{"formula": "hydroxylated monoclinic HfO2(-111), with 2.3 terminal OH and 2.3 bridging OH per nm²", "case": "Hf atom (in Cl3Hf; bonded to 3 Cl, and to 3 O of the surface) of reacted HfCl4 (split into Cl3Hf (on Hf and O) and Cl (on Hf)), coverage 0.76 per nm²", "xc": "PBEsol ΔSCF on r2SCAN+rVV10 geometries", "remark": "not checked against measurements; other products may be lower; less sure for a transition metal in a compound", "core-level Hf 4f7/2 binding-energy shift (relative to Hf bonded to 4 Cl in gaseous HfCl4) [eV]": -2.37}
{"formula": "dried amorphous SiO2 surface with strained, exposed Si and a free OH density of 1.4 nm⁻²", "case": "Hf atom (in C6H16HfN2; bonded to 2 N, and to 3 O of the surface) of reacted Hf(NEtMe)4 (split into C6H16HfN2 (on O and Si) and 2 × C3H8N (on Si)), coverage 0.69 per nm²", "xc": "r2SCAN ΔSCF on r2SCAN+rVV10 geometries", "remark": "not checked against measurements; one small patch, and a learned potential made the glass; the surface is metastable, as it has a lower form; other products may be lower; less sure for a transition metal in a compound", "core-level Hf 4f7/2 binding-energy shift (relative to Hf bonded to 4 N in gaseous Hf(NEtMe)4) [eV]": 1.22, "initial-state part of the Hf 4f7/2 shift (relative to Hf bonded to 4 N in gaseous Hf(NEtMe)4) [eV]": 1.52, "final-state (screening) part of the Hf 4f7/2 shift (relative to Hf bonded to 4 N in gaseous Hf(NEtMe)4) [eV]": -0.30}